DFT results

HSE06 on r2SCAN+rVV10 geometries gives HfO₂ with the monoclinic P21/c structure and dual cation substitution by Al (12.5%) and Mo (6.25%) (stress-free, one quasi-random Hf26Al4Mo2O64 cell) (remark: not checked against measurements) an energy relative to the polar Pca21 phase of -78.7 meV per formula unit.
rev-vdW-DF2 with HSE06 band edges predicts that the K interstitial in ordered AlSb₀.₇₅As₀.₂₅ (space group P4̄3m) (an ordered alloy, with the pure elements as reservoirs) (remark: a lower state may be missing; not checked against measurements) has a formation energy with Fermi level in mid gap of 1.15 eV and a most stable charge with Fermi level in mid gap of 1 e.
HSE06 ΔSCF on r2SCAN+rVV10 geometries predicts that a Sn atom (in C6H18SbSi2Sn; bonded to Sb, and to O of the surface) of the adsorbed product of the step O-SnCl* + Sb(SiMe3)3 → O-Sn(Sb(SiMe3)2)* + SiMe3Cl (earlier: SnCl2 binds at O-H and loses Cl as HCl) on OH-terminated α-cristobalite SiO₂(101) bearing 4.9 single Si–OH groups per square nanometer (coverage 0.61 per nm²) (remark: its lab check passed, but had no case like this; its calibration, in a metal, may not carry over; the product may have lower forms; less sure, as electrons probably drifted into a level that the hole pulls down) has a core-level Sn 3d5/2 binding energy (from the vacuum level of the adsorbate-free surface, calibrated to one measured line) of 491.75 eV.
r²SCAN gives a Zn atom (bonded to 4 O at 1.94 to 2.08 Å) in amorphous Ga-Zn oxide (Ga:Zn = 1:5) (defect-free, quenched sample 3) (remark: such values missed their lab check; a learned potential made the glass) a quadrupole coupling C_Q of ⁶⁷Zn of -19.5 MHz and a field-gradient asymmetry η of 0.80.
r2SCAN with half a core hole predicts that an O atom (neighbours In at 2.03 Å (which has 4 O), In at 2.04 Å (4 O), In at 2.12 Å (6 O); 1.82 Å from the defect) at an O vacancy (charge +2; the missing O was bonded to 3 In and 1 Ga; nearest metals In at 2.3 Å, Ga at 2.4 Å, In at 2.5 Å, In at 3.2 Å and Ga at 3.5 Å) in amorphous ternary oxide containing indium and gallium in a mole ratio of 2 to 1 (1 eV broadening, energy scale calibrated to ZnO's measured peak) (remark: not checked against measurements; a learned potential made the glass) has a peak cross-section of the O K-edge absorption (1st of 4 peaks) of 1.21 Mb, a peak cross-section of the O K-edge absorption (2nd of 4 peaks) of 0.91 Mb, a peak cross-section of the O K-edge absorption (3rd of 4 peaks) of 0.46 Mb and a peak cross-section of the O K-edge absorption (4th of 4 peaks) of 0.47 Mb.
rev-vdW-DF2 gives cyclo[CCHCHCHCHCH] adsorbed on Ir(100) a net Bader charge on the adsorbate of -0.21 e, a work function change on adsorption (one adsorbate per 1.19 nm²) of -0.98 eV and a highest harmonic wavenumber of the adsorbate of 3077 cm-1.
r2SCAN ΔSCF on r2SCAN+rVV10 geometries gives an O atom (bonded to 3 Si of the surface) of adsorbed atomic O on bare 4H-SiC(11-20) (coverage 0.93 per nm²) (remark: not checked against measurements; a bond of the surface opens) a core-level O 1s binding-energy shift (relative to O bonded to 2 H in gaseous H2O) of -2.11 eV, an initial-state part of the O 1s shift (relative to O bonded to 2 H in gaseous H2O) of 2.03 eV and a final-state (screening) part of the O 1s shift (relative to O bonded to 2 H in gaseous H2O) of -4.14 eV.
RPBE gives O at a vacancy of Pt near Pt on Al's site in platinum dialuminide (space group Fm3̄m) (remark: not checked against measurements) a formation energy relative to that of interstitial O next to a vacancy of Al of -0.90 eV.
r²SCAN predicts that an O atom (bonded to 1 In, 1 Ga and 1 Zn; 3.11 Å from the defect) at interstitial H (charge -1; as a hydroxyl; nearest metals Zn at 2.6 Å, Zn at 2.6 Å, In at 2.6 Å, In at 2.8 Å and In at 2.8 Å) in amorphous oxide with a metal composition of In:Ga:Zn = 2:1:3 (remark: not checked against measurements; a learned potential made the glass; it may ionize in a larger cell; metals trap two of the electrons, and in HSE06 such forms are almost never as stable as charge +1; includes a lasting rearrangement of the glass; without the cell's charged background, about 0.2 eV higher per unit of positive charge; with the core hole its sign may differ) has an initial-state O 1s binding-energy shift (relative to its element's mean in the defect-free film) of 0.23 eV and an initial-state O 1s binding-energy shift (relative to the same atom without the defect) of 0.00 eV.
r2SCAN+rVV10 on rescaled rev-vdW-DF2 geometries predicts that H absorbed interstitially just under the Al-terminated Al₃Ti(110) surface (the most weakly bound atom of an adsorbed layer of 10.0 H atoms/nm² (7 per cell), with the others left on the surface, most stable site up to 2.15 Å deep) (remark: the same calculation in rev-vdW-DF2 missed its lab check on pure metals) has an energy relative to H on the surface of 0.34 eV.
r2SCAN on HSE06 geometries gives a N substitutional on P adjacent to a missing Ga atom in gallium phosphide (charge -2, spin 1/2, about C1 symmetry, nucleus: P with 3 Ga at 2.33 to 2.37 Å, 3.44 Å from the atom with the most spin) a net spin on the atom (in its Voronoi cell) of 0.268 electrons.
HSE06 on r2SCAN geometries predicts that an O atom (bonded to 1 In, 1 Ga and 2 Zn at 1.94 to 2.27 Å) in amorphous oxide with a metal composition of In:Ga:Zn = 2:3:1 (defect-free, quenched sample 6) (remark: such values missed their lab check; a learned potential made the glass; the sign means little, as η is near 1) has a quadrupole coupling C_Q of ¹⁷O of 1.80 MHz.
HSE predicts that Au on a lattice site adjacent to the Na interstitial in silicon (in its lowest form at each charge) (remark: a charge isn't stable at this strain) has a change in formation energy at +2% biaxial strain in the (001) plane in the most favourable orientation (charge -1, Fermi level at the valence band top) of -539 meV.
r2SCAN ΔSCF on HSE06 geometries gives a C atom (bonded to 1 C at 1.34 Å and 3 Si at 1.96 to 1.99 Å; bonded to the added C; 0.2 Å into the 4H-SiC from the interface) at interstitial C (charge +1; spin moment 1 μB; 1.1 Å into the amorphous SiO2 from the interface) in a stack of SiO2 on 4H-SiC(1-100) (remark: atoms' shifts narrowly missed their lab check; one small model of the interface; the mean of any spin-split line; includes a wider rearrangement of the stack; atoms move off their sites) a core-level C 1s binding-energy shift (relative to the same atom without the defect) of 1.28 eV.
PBEsol on HSE06 geometries gives a Li substitutional on Zn adjacent to a W substitutional on In in IGZO (space group P2/m) (Ga and Zn ordered in rows, charge 0, spin 1, on the In site with 6 O at a mean 2.19 Å, about C1 symmetry, nucleus: Zn with 4 O at 1.96 to 2.03 Å, 3.55 Å from the atom with the most spin) (remark: sensitive to the k-mesh; the isotropic part lacks core polarization) an isotropic ⁶⁷Zn hyperfine coupling a of 4.81 MHz and an axial ⁶⁷Zn hyperfine coupling b (A∥ = a + 2b) of 0.20 MHz.
detailed balance with unit sticking on r2SCAN+rVV10//rev-vdW-DF2 predicts that Hdmap adsorbed on Al-terminated Ni2Al3(10-11) (Hdmap: 1-dimethylamino-2-propanol) (remark: the same calculation in rev-vdW-DF2 missed its lab check on binding energies) has a log10 of the desorption rate constant in s⁻¹ (200 °C) of 3.5, a log10 of the desorption rate constant in s⁻¹ (300 °C) of 6.1 and a log10 of the desorption rate constant in s⁻¹ (400 °C) of 7.9.
HSE predicts that interstitial Ta in alpha-Al2O3 (space group R-3c) (in the lowest form on its migration path) (remark: a rival form or path lies close; the supercell may bias an open shell's anisotropy; not checked against measurements) has a lowest principal value of the elastic dipole (positive if it expands the crystal) (charge +2, Fermi level at the valence band top) of 29.7 eV, a middle principal value of the elastic dipole (positive if it expands the crystal) (charge +2, Fermi level at the valence band top) of 32.6 eV and a highest principal value of the elastic dipole (positive if it expands the crystal) (charge +2, Fermi level at the valence band top) of 49.6 eV.
HSE gives an As substitutional on N adjacent to a F substitutional on N in gallium nitride (charge +1, spin 1/2, about C1 symmetry, nucleus: F with 3 Ga at 1.99 to 2.29 Å, part of the defect, 2.54 Å from the atom with the most spin) (remark: this charge is never the stable one) a net spin on the atom (in its Voronoi cell) of 0.100 electrons, a net s spin on the atom (in its PAW sphere) of 0.010 electrons and a net p spin on the atom (in its PAW sphere) of 0.041 electrons.
PBEsol on r2SCAN geometries gives Ir migration by the interstitial mechanism in Ni2Si (space group Pnma) (axes b < a < c) (remark: not checked against measurements; the whole cell distorts, so it may depend on the cell's size) a migration barrier (along [010]) of 1.90 eV, a migration barrier (in all three dimensions) of 1.99 eV and a solution energy at the highest saddle (against bulk Ir) of 5.06 eV.
PBEsol on HSE06 geometries predicts that Ga on Zr's site next to Ta on Zr's site in monoclinic ZrO2 (space group P21/c) (charge -1, spin 1/2, about C1 symmetry, nucleus: Ta with 7 O at 2.02 to 2.22 Å, part of the defect and with the most spin) (remark: transition-metal guests' couplings missed their lab check; much of the isotropic part may be the PAW potential's error; the PAW potential made test molecules' isotropic parts too large; the orbital term is left out, and may be large; the isotropic part lacks core polarization) has an isotropic ¹⁸¹Ta hyperfine coupling a of -211 MHz.
r²SCAN gives an O atom (bonded to 3 In and 1 Zn; 2.79 Å from the defect) at an O vacancy with one H 2.9 Å away (charge -1; as H on metal; the missing O was bonded to 2 In, 1 Ga and 1 Zn; the metals nearest to the vacant site are In at 1.4 Å, Ga at 1.7 Å, In at 2.5 Å, Zn at 2.5 Å and In at 3.6 Å) in amorphous oxide with a metal composition of In:Ga:Zn = 3:1:1 (remark: not checked against measurements; a learned potential made the glass; metals trap two of the electrons, and in HSE06 such forms are almost never as stable as charge +1; without the cell's charged background, about 0.2 eV higher per unit of positive charge; with the core hole its sign may differ) an initial-state O 1s binding-energy shift (relative to its element's mean in the defect-free film) of -0.06 eV and an initial-state O 1s binding-energy shift (relative to the same atom without the defect) of -0.20 eV.
RPBE on r2SCAN geometries gives Os migration by the vacancy mechanism in ZrC (space group Fm-3m) (on Zr's site, paired with a vacancy of Zr) (remark: the same calculation in r2SCAN missed its lab check; a lower path may be missing) an activation energy of diffusion at a fixed vacancy concentration of 2.94 eV.
DD-RSH-CAM gives an Y substitutional on Al in ordered Ga₀.₈₇₅Al₀.₁₂₅As (space group F4̄3m) (an ordered alloy) an only stable charge of 0.00 e.
HSE06 on r2SCAN geometries gives an O atom (bonded to 3 Zn at 1.90 to 1.92 Å) in amorphous ternary oxide containing gallium and zinc in a mole ratio of 1 to 1 (defect-free, quenched sample 3) (remark: such values missed their lab check; a learned potential made the glass) a quadrupole coupling C_Q of ¹⁷O of 5.48 MHz.